Crystal	System	Theory	Remark	Lowest-energy charge state over the entire In<sub>0.5</sub>Ga<sub>0.5</sub>As bandgap [e]
Si_Ga near the Al<sub>2</sub>O<sub>3</sub>/In<sub>0.5</sub>Ga<sub>0.5</sub>As(001) heterointerface on the cation-terminated face	3.7 Å into the In0.5Ga0.5As from interface 1, the upper cation-terminated (001) face of In0.5Ga0.5As against Al2O3	HISS	one site in one model; shallow levels aren't counted	1